DFT results

crystal & space group & functional & result \\
\hline
VO(PO4) & P4/n & r2SCAN+rVV10 & calculated least direct gap 2.41 eV \\
CuCa$_{2}$ & I4/mmm, tetragonal & r2SCAN & phonon-limited resistivity at 300 K 14.7 μΩ cm \\
PbAuRa$_{2}$ & Fm-3m, cubic & r2SCAN & net magnetic moment 0.23 μB/atom \\
BiAcTe & P4/nmm, tetragonal & optB86b-vdW & net magnetic moment 0.00 μB/atom \\
In$_{2}$Lu & Cmmm, orthorhombic & r2SCAN & net magnetic moment 0.00 μB/atom \\
LaICl2 & P21/m & r2SCAN, of the electrons alone & birefringence 0.133; refractive index 2.074 \\
Tl4TiS4 & P-1 & r2SCAN+rVV10 & change of the mean refractive index with pressure 103.41 10⁻³ per GPa; largest stress-optic coefficient 89.79 per TPa; largest acousto-optic figure of merit for longitudinal sound 523 10⁻¹⁵ s³/kg; largest Brillouin figure n⁷p²/ρv 4980.9 10⁻⁹ m² s/kg \\
Sc2MoC2N & P63/mmc & r2SCAN & formation energy -1.02 eV/atom \\
Pd$_{3}$NaN & Pm-3m, cubic & r2SCAN & formation energy 0.03 eV/atom \\
CdSiN$_{2}$ & I-42d, tetragonal & HSE06 & volume 11.7 Å³/atom \\
CaTe2Br & Cmcm & r2SCAN+rVV10 & net magnetic moment 0.00 μB/atom \\
Sn$_{2}$TeI$_{2}$ & R-3m, rhombohedral & r2SCAN & electronic permittivity 11.49 \\